Calculated properties

- CaFeCuAs2 (space group I-4m2): r2SCAN enthalpy of formation -0.58 eV per atom
- ZrNiSi (space group F-43m): r2SCAN total magnetic moment per atom 0.00 μB per atom
- Ti3SiC (space group Cmcm): r2SCAN shear modulus of elasticity 114 GPa, modulus of elasticity 281 GPa
- Fe5N (space group P2/m): r2SCAN total magnetic moment per atom 2.27 μB per atom